Simulation summary

(101) surface of α-cristobalite SiO₂ with 4.9 Q³ silanols/nm², band of the Mo-Cl stretch of Cl bonded to Mo (one mode per cell) at the reacting site after the step O-MoCl4* + BEt3 → O-MoEtCl3* + BEt2Cl (earlier: MoCl5 binds at O-H and loses Cl as HCl), A_cell = 1.6 nm²; r2SCAN+rVV10 (remark: not checked against measurements; the product may have lower forms; less sure, as it couples to atoms that were held); out-of-plane IR intensity per cell: 9.2 km/mol